Simulation summary

[PBE] Sc2ZnN2F2 (F-43m): density = 3.918 g/cm³, mean distance to the nearest neighbour = 2.074 Å, lattice constant a = 9.087 Å, mean distance from Zn to its 4 nearest neighbours = 2.105 Å
[LDA] SnGe2SeTe2 (P3m1), (11-20) surface, 6.3 Å film: surface energy = 0.48 J/m²
[mBJ] Ga4AsN3 (P-43m): calculated gap between filled and empty levels = 0.020 eV
[PET-MAD-S 1.6 (machine-learned potential)] Ta3Ag (Pm-3n), neutral Ag vacancy, 32-atom cell, Ag-rich: formation energy = 2.34 eV
[PET-MAD-S 1.6 (machine-learned potential)] TiN (titanium mononitride), neutral titanium vacancy, Ti-rich limit, 32-atom supercell: formation energy = 3.27 eV
[HSE06] ScN (scandium mononitride), thin (001)-oriented layer, approximately 11 Å thick, with In on the outermost Sc sites: ionization energy = 4.40 eV
[r2SCAN+D3(BJ)] ReWMo2P4I4 (Pm): formation energy = -0.02 eV per atom
[r²SCAN] B2PN, 2D form: electron affinity = 2.93 eV
[PBE+D3(BJ)] TiZrAs2Br2 (P2/m), 2D form, 2L: calculated band gap = 0.00 eV
[PET-MAD-S 1.6 (machine-learned potential)] Al2GaSb3 (Imm2), selenium substitutional on antimony (next to 2 Al and 2 Ga), 1 out of 15: substitution energy = -0.50 eV
[HSEsol] YIn3, (111) film, about 11 Å thick (remark: doubtful: this k-mesh is coarse for a metal): work function = 3.91 eV
[HSE06@PBE] wurtzite cadmium sulphide (P6_3mc), (10-10) facet, 10.9 Å thick: calculated smallest direct gap = 2.295 eV; vs measured: bulk CdS (wurtzite, P63mc): band gap 2.5 eV
[LDA] SnCSi6 (P-42m), antimony substitutional on silicon (next to 1 C), 1 out of 24: lattice constant a = 5.320 Å, lattice constant c = 5.241 Å, mean distance from the doped site to its nearest neighbour = 2.366 Å, change in volume per atom = 2.242 %
[PBE] Al9Nb2Ti (C2/m): density of states within about 0.4 eV of the Fermi level = 0.267 states/eV per atom
[PBE] MoWC (Pna2_1), (010) facet, 6.1 Å thick: density of states within about 0.2 eV of the Fermi level = 0.734 states/eV per atom
[PBEsol] rock-salt RbBr (Fm-3m), neutral H interstitial, 32-atom cell: net spin moment of the cell = 1 μB